amorphous InZnO_x (In/Zn = 1/3), Zn atom (bonded to 4 O; 3.46 Å from the defect) at interstitial H (charge -1; as a hydroxyl; nearest metals Zn at 2.4 Å, Zn at 2.4 Å, In at 2.5 Å, In at 2.6 Å and Zn at 3.4 Å) | DFT (r2SCAN) (remark: such values missed their lab check; a learned potential made the glass; it may ionize in a larger cell; metals trap two of the electrons, and in HSE06 such forms are almost never as stable as charge +1) | ⁶⁷Zn quadrupole coupling C_Q (eQV_zz/h): 26.9 MHz | EFG tensor asymmetry: 0.47
non-crystalline In–Ga–Zn oxide with [In]:[Ga]:[Zn] = 1:1:4, Zn atom (bonded to 4 O at 1.95 to 2.00 Å), defect-free, quenched sample 3 | LAK on r2SCAN geometries (remark: such values missed their lab check; a learned potential made the glass) | ⁶⁷Zn quadrupole coupling C_Q (eQV_zz/h): 12.5 MHz
glassy InGaZnO₄, Zn atom (bonded to 4 O at 1.87 to 2.03 Å), defect-free, quenched sample 8 | LAK on r2SCAN geometries (remark: such values missed their lab check; a learned potential made the glass) | ⁶⁷Zn quadrupole coupling C_Q (eQV_zz/h): 25.8 MHz
non-crystalline In–Ga–Zn oxide with [In]:[Ga]:[Zn] = 1:1:2, Zn atom (bonded to 4 O at 1.93 to 2.04 Å), defect-free, quenched sample 2 | r2SCAN with semicore states (remark: such values missed their lab check; a learned potential made the glass) | ⁶⁷Zn quadrupole coupling C_Q (eQV_zz/h): 22.5 MHz
amorphous GaZnO_x (Ga/Zn = 1/1), Zn atom (bonded to 4 O; 3.37 Å from the defect) at interstitial H (charge +1; as a hydroxyl; nearest metals Ga at 2.2 Å, Zn at 2.4 Å, Zn at 2.5 Å, Zn at 2.6 Å and Ga at 2.7 Å) | DFT (r2SCAN) (remark: such values missed their lab check; a learned potential made the glass) | ⁶⁷Zn quadrupole coupling C_Q (eQV_zz/h): 30.1 MHz | EFG tensor asymmetry: 0.48
non-crystalline In–Ga–Zn oxide with [In]:[Ga]:[Zn] = 2:1:1, Zn atom (bonded to 4 O at 1.91 to 2.08 Å), defect-free, quenched sample 1 | r2SCAN with semicore states (remark: such values missed their lab check; a learned potential made the glass; the sign means little, as η is near 1) | ⁶⁷Zn quadrupole coupling C_Q (eQV_zz/h): -21.8 MHz
amorphous In-Zn oxide (In:Zn = 1:2), Zn atom (bonded to 4 O and 1 H; to 4 O without the defect; 1.74 Å from the defect) at an O vacancy holding two H (charge 0; as two H on metals; the missing O was bonded to 4 In; nearest metals In at 2.3 Å, In at 2.6 Å, In at 2.6 Å, In at 2.8 Å and Zn at 3.0 Å) | HSE06 on r2SCAN geometries (remark: such values missed their lab check; a learned potential made the glass) | ⁶⁷Zn quadrupole coupling C_Q (eQV_zz/h): -14.0 MHz
non-crystalline In–Ga–Zn oxide with [In]:[Ga]:[Zn] = 5:1:6, Zn atom (bonded to 4 O; 3.75 Å from the defect) at interstitial H (charge +1; as a hydroxyl; nearest metals Zn at 2.5 Å, Zn at 2.6 Å, In at 2.6 Å, In at 2.6 Å and In at 2.8 Å) | LAK on r2SCAN geometries (remark: such values missed their lab check; a learned potential made the glass) | ⁶⁷Zn quadrupole coupling C_Q (eQV_zz/h): 14.0 MHz
non-crystalline In–Ga–Zn oxide with [In]:[Ga]:[Zn] = 3:1:1, Zn atom (bonded to 4 O; 2.75 Å from the defect) at an O vacancy (charge 0; the missing O was bonded to 2 In and 1 Zn; nearest metals In at 1.3 Å, In at 2.2 Å, Zn at 2.8 Å, Ga at 3.2 Å and In at 3.5 Å) | HSE06 on r2SCAN geometries (remark: such values missed their lab check; a learned potential made the glass; includes a lasting rearrangement of the glass) | ⁶⁷Zn quadrupole coupling C_Q (eQV_zz/h): -28.7 MHz
amorphous GaZnO_x (Ga/Zn = 1/2), Zn atom (bonded to 4 O; 3.91 Å from the defect) at interstitial H (charge -1; as H on metal; nearest metals Zn at 1.7 Å, Zn at 1.7 Å, Zn at 2.8 Å, Ga at 2.8 Å and Zn at 3.1 Å) | LAK on r2SCAN geometries (remark: such values missed their lab check; a learned potential made the glass; usually not the lowest form at this charge) | ⁶⁷Zn quadrupole coupling C_Q (eQV_zz/h): 28.9 MHz
amorphous In-Ga-Zn oxide (In:Ga:Zn = 2:1:3), Zn atom (bonded to 3 O; to 4 O without the defect; 2.41 Å from the defect) at an O vacancy holding one H (charge +1; as H on metal; the missing O was bonded to 1 In, 1 Ga and 2 Zn; nearest metals Ga at 1.8 Å, Zn at 2.0 Å, Zn at 2.4 Å, In at 2.6 Å and Zn at 3.5 Å) | HSE06 on r2SCAN geometries (remark: such values missed their lab check; a learned potential made the glass) | ⁶⁷Zn quadrupole coupling C_Q (eQV_zz/h): 53.3 MHz
non-crystalline In–Ga–Zn oxide with [In]:[Ga]:[Zn] = 1:3:2, Zn atom (bonded to 4 O; 2.44 Å from the defect) at interstitial H (charge -1; as H on metal; nearest metals Zn at 1.7 Å, Zn at 1.7 Å, Zn at 2.4 Å, Zn at 3.1 Å and In at 3.1 Å) | HSE06 on r2SCAN geometries (remark: such values missed their lab check; a learned potential made the glass; usually not the lowest form at this charge) | ⁶⁷Zn quadrupole coupling C_Q (eQV_zz/h): 16.4 MHz
non-crystalline In–Ga–Zn oxide with [In]:[Ga]:[Zn] = 2:2:1, Zn atom (bonded to 4 O; 2.82 Å from the defect) at interstitial H (charge -1; as H on metal; nearest metals Ga at 1.6 Å, In at 2.7 Å, Zn at 2.8 Å, In at 3.1 Å and Ga at 3.5 Å) | LAK on r2SCAN geometries (remark: such values missed their lab check; a learned potential made the glass; usually not the lowest form at this charge; includes a lasting rearrangement of the glass) | ⁶⁷Zn quadrupole coupling C_Q (eQV_zz/h): 16.6 MHz
amorphous InZnO_x (In/Zn = 1/1), Zn atom (bonded to 4 O; 3.86 Å from the defect) at an O vacancy (charge 0; the missing O was bonded to 2 In and 1 Zn; nearest metals Zn at 1.7 Å, In at 1.7 Å, In at 2.1 Å, In at 3.2 Å and In at 3.4 Å) | HSE06 on r2SCAN geometries (remark: such values missed their lab check; a learned potential made the glass) | ⁶⁷Zn quadrupole coupling C_Q (eQV_zz/h): 31.9 MHz
amorphous Ga-Zn oxide (Ga:Zn = 1:5), Zn atom (neighbours O at 1.89, 1.99 and 2.08 Å; H at 1.56 Å; nearest metal Zn at 2.80 Å; 1.56 Å from the defect) at an O vacancy holding one H (charge -1; as H on metal; the missing O was bonded to 4 Zn; nearest metals Zn at 1.7 Å, Zn at 2.1 Å, Zn at 2.2 Å, Zn at 2.7 Å and Ga at 3.1 Å) | HSE06 on r2SCAN geometries (remark: such values missed their lab check; a learned potential made the glass; it may ionize in a larger cell; metals trap two of the electrons, and in HSE06 such forms are almost never as stable as charge +1) | ⁶⁷Zn quadrupole coupling C_Q (eQV_zz/h): -27.2 MHz | EFG tensor asymmetry: 0.40
non-crystalline In–Ga–Zn oxide with [In]:[Ga]:[Zn] = 4:2:3, Zn atom (bonded to 4 O at 1.89 to 2.03 Å), defect-free, quenched sample 6 | r2SCAN with semicore states (remark: such values missed their lab check; a learned potential made the glass) | ⁶⁷Zn quadrupole coupling C_Q (eQV_zz/h): 25.9 MHz
non-crystalline In–Ga–Zn oxide with [In]:[Ga]:[Zn] = 2:1:2, Zn atom (bonded to 4 O; 3.65 Å from the defect) at an O vacancy holding one H (charge +1; as H on metal; the missing O was bonded to 2 Ga and 1 Zn; nearest metals Ga at 1.8 Å, Zn at 2.1 Å, Ga at 2.3 Å, Zn at 2.9 Å and In at 3.2 Å) | DFT (r2SCAN) (remark: such values missed their lab check; a learned potential made the glass; the sign means little, as η is near 1) | ⁶⁷Zn quadrupole coupling C_Q (eQV_zz/h): -13.8 MHz | EFG tensor asymmetry: 0.99
amorphous InZnO_x (In/Zn = 1/5), Zn atom (bonded to 4 O; 3.52 Å from the defect) at an O vacancy holding one H (charge -1; as H on metal; the missing O was bonded to 3 In; nearest metals In at 2.1 Å, In at 2.1 Å, In at 2.3 Å, In at 3.5 Å and Zn at 3.5 Å) | DFT (r2SCAN) (remark: such values missed their lab check; a learned potential made the glass; it may ionize in a larger cell; metals trap two of the electrons, and in HSE06 such forms are almost never as stable as charge +1) | ⁶⁷Zn quadrupole coupling C_Q (eQV_zz/h): 23.7 MHz | EFG tensor asymmetry: 0.47